Simulation summary

compound	symmetry	functional	fractional change in magnetic moment per fractional change in volume	K [GPa]
W4Co2C	Fd-3m	r2SCAN	1.86	325
tetragonal FeCrV<sub>2</sub>	P4/mmm	r2SCAN	3.21	114
tetragonal PdIr<sub>3</sub>Y<sub>4</sub>	P4/mmm	r2SCAN	5.77	127
orthorhombic MnCr<sub>2</sub>Si	Immm	r2SCAN	6.54	146